Computed values

Sn2ZnN (space group C2/m)
functional: HSE06
bulk modulus K: 35 GPa

TiPt₂S₂Se₄ (space group P3m1)
functional: BEEF-vdW
remark: doubtful: it relaxed to a cell whose proportions differ from the given one's by over 8%
average volume per atom: 23.9 Å³ per atom

Cu₂Ga₄As₂Se₃S (space group C2)
functional: HSE06
calculated energy gap: 0.95 eV

Ag3CuAu2Sn2 (space group Amm2), on the lattice of Ag3CuNi2Sn2
functional: rev-vdW-DF2
density of states N(E) averaged over approximately EF ± 0.2 eV: 0.245 states/eV per atom

Pt2S2SeTe (space group Pm)
functional: HSE06+D3(BJ)
formation energy: -0.48 eV atom⁻¹

PbZn₃Te₂Se₂ (space group Cmm2)
functional: PBEsol+D3
CBM effective mass: 0.24 m0

Na₄Mg₂Zn₂Sb₃As (space group Fmm2)
functional: PET-OMAD-S (machine-learned potential)
formation energy: -0.30 eV atom⁻¹

Sc₂HfCu (space group P4/mmm)
functional: optB88-vdW
average volume per atom: 19.8 Å³ per atom